Calculated properties

CsRbRuCl4Br2 (I-4m2) was studied in PBEsol+SOC, where its magnetic moment per atom equals 0.2 μ_B/atom.